Task: estimate the HSE06 hybrid DFT result for a nearest-neighbor Vac_{O}–Al_{Si} pair in α-quartz O₂Si (M_tot = 0 μ_B at q = +1, M_tot = 1 μ_B at q = 0, metastable state at q = +1) (remark: it has rearranged away from the named sites; one charge is never the lowest (negative U); such values missed their lab check).
Answer: ΔE_rel at q = +1, initial geometry q = 0 3.02 eV and ΔE_rel at q = 0, initial geometry q = +1 2.84 eV